Simulation summary

a shorted capacitor of polar (Pca21) Hf0.5Zr0.5O2 (001) between N-ended NbN(111) electrodes, 8 cation planes thick, ordered alloy, rock-salt NbN strained to fit the film, abrupt single-domain model, polarization counted from cubic fluorite
functional: PBEsol with a finer k-mesh on r²SCAN+rVV10 geometries
remark: the same calculation in HSE06 missed its lab check; an electrode reconstructed
hole barrier height for polarization directed toward the interface: 0.74 eV